Crystal, Symmetry, Case, Theory, Remark, γ_surf [J/m^2]
CaYPd4Al2, P-6m2, "(11-20) surface, 8.6 Å film", HSE12s, doubtful: it includes the strain energy of another functional's geometry, 1.2